monoclinic CsZn4(BO3)3 in P2/c / r²SCAN / electron density-of-states effective mass: 0.46 m₀ / electron effective density of states (Nc) at 300 K: 7.9e+18 per cm³ / energy of the next conduction band above the lowest one: 0.85 eV / hole effective mass: 4.3 m₀ / hole DOS mass mdh: 7.0 m₀ / effective valence band density of states (300 K): 4.7e+20 per cm³
rhombohedral CaHfN2 in R-3m / r²SCAN / electron effective mass in the ab plane: 0.30 m₀ / electron effective mass along c: 0.32 m₀
hexagonal Y3IrAl3Ge2 in P-62m / r²SCAN / bare conduction-electron plasma energy Ep: 2.81 eV / unscreened plasma energy (minimum over polarisation directions): 2.59 eV / lowest plasmon energy ħω_pl: 15.55 eV / absorptance averaged over the solar spectrum in the opaque limit: 53 % / daylight transmittance of a 10 nm film: 22 % / spectral width of the hyperbolic regime: 0.00 eV
cubic SrPt3Rh4O12 in Im-3 / HSE / calculated energy gap: 0.00 eV
monoclinic Mg3In4Sn4 in C2/m / r²SCAN / 5s orbital population per In atom (occupied states): 1.3 / centre of gravity of the occupied In 5s states with respect to the Fermi energy: -5.02 eV / 5p orbital population per In atom (occupied states): 2.0 / centre of gravity of the occupied In 5p states with respect to the Fermi energy: -3.30 eV / 5s orbital population per Sn atom (occupied states): 1.6 / centre of gravity of the occupied Sn 5s states with respect to the Fermi energy: -7.04 eV
trigonal Cs3MgSn2Cl9 in P-3m1 / r2SCAN+rVV10 / average Bader charge of Cs: 0.89 e / average Bader charge of Mg: 1.74 e / average Bader charge of Sn: 1.36 e / average Bader charge of Cl: -0.79 e
monoclinic C2H8CdN4O8Re2S2 in P2_1/c / r2SCAN+rVV10 / Bader volume averaged over Cd sites: 15.8 Å3 / Bader volume averaged over Re sites: 11.5 Å3 / Bader volume averaged over C sites: 6.2 Å3 / Bader volume averaged over O sites: 16.9 Å3 / Bader volume averaged over N sites: 15.7 Å3 / Bader volume averaged over H sites: 2.8 Å3
VF4 in Pmna / r2SCAN+U+rVV10 shifted to the HSE06 gap / refractive index in the long-wavelength limit: 1.68 / high-frequency dielectric constant ε∞: 2.83 / real part of the complex refractive index at 589 nm: 1.71 / optical anisotropy Δn in the long-wavelength limit: 0.179 / birefringence Δn at 589 nm: 0.192 / Abbe coefficient: 33
orthorhombic C6H6ClN in Pnma / r2SCAN+rVV10 shifted to the HSE06 gap / direct absorption onset at α = 1 μm⁻¹: 4.04 eV / calculated excess of the optical onset over the energy gap: 0.45 eV / direct absorption onset at α = 10 μm⁻¹: 4.16 eV / 589 nm absorption coefficient due to k-conserving transitions: 0.00 per μm / ideal solar cell efficiency for a 0.5 μm thick absorber with direct absorption only: 0.0 %
tetragonal YMnB in P4/nmm / r2SCAN+rVV10 / imaginary part of the dielectric constant due to interband transitions at 3 eV: 11 / imaginary part of the dielectric constant due to interband transitions at 5 eV: 6.8
trigonal Ag2FeF8 in P-3m1 / r2SCAN+U / Bader volume averaged over Ag sites: 16.8 Å3 / Bader volume averaged over Fe sites: 6.5 Å3 / Bader volume averaged over F sites: 13.7 Å3
monoclinic C10H16N6NiO6 in P2_1/c / HSE / calculated energy gap: 3.05 eV
monoclinic BaAg6Te4 in Cm / r2SCAN+rVV10 / 5p orbital population per Te atom (occupied states): 4.9 / tellurium 5p band centre (filled states only, valence band top at zero): -2.76 eV
Rb3Bi2ScS6 in C2/m / r2SCAN shifted to the HSE06 gap + spin-orbit coupling / refractive index in the long-wavelength limit: 2.67 / high-frequency dielectric constant ε∞: 7.15 / real part of the complex refractive index at 589 nm: 3.16 / optical anisotropy Δn in the long-wavelength limit: 0.332 / birefringence Δn at 589 nm: 0.649 / direct absorption onset at α = 1 μm⁻¹: 2.31 eV
triclinic ZnNiTcO4 in P1 / HSE / calculated smallest direct gap: 2.83 eV
monoclinic CaY2F8 in C2/m / r²SCAN / effective mass of electrons: 1.10 m₀